First-principles data

[ωB97M-V//ωB97X-D3(BJ)] Mo(CO)2(NO)⁻(g) → Mo(CO)(NO)⁻(g) + CO(g) (remark: not checked against measurements; unsure, as CCSD(T) disagrees; the double hybrid and the other functionals disagree; spin-contaminated): dissociation energy at 0 K = 1.89 eV
[LDA] polar o-ZrO2 with 6.25% of the cations replaced by Sc and 1.56% of the O sites left vacant as compensation, biaxially strained (+2%) (111) film, single Zr30Sc2O63 SQS, coherent polarization reversal by exchange of the polar and nonpolar spacer layers (remark: the same calculation in r2SCAN+rVV10 missed its lab check; real films switch at far lower fields): homogeneous-switching coercive field from the path's steepest slope, forward = 5.2 MV/cm, ideal coercive field from the steepest point of the switching energy profile, backward = 4.3 MV/cm
[HSE06 on r²SCAN geometries] non-crystalline In-Ga oxide of metal composition In:Ga = 1:2, O atom (bonded to 2 In and 1 Ga; 2.72 Å from the defect) at an O vacancy holding one H (charge +1; as H on metal; the missing O was bonded to 4 In; nearest metals In at 2.1 Å, In at 2.2 Å, In at 2.3 Å, Ga at 3.3 Å and In at 3.6 Å) (remark: such values missed their lab check; a learned potential made the glass): NQCC C_Q for ¹⁷O = 6.25 MHz
[PBE0-D3(BJ)//ωB97X-D3(BJ)] gas-phase dissociative ionization e⁻ + MeN=CH2 → H2CN + CH3⁺ + 2 e⁻, parent molecule: N-methylmethanimine: thermochemical threshold Eth(0 K) = 13.00 eV